{"compound": "AsTe₂", "space_group": "C2/m, #12", "method": "rev-vdW-DF2", "E_f [eV atom⁻¹]": 0.04}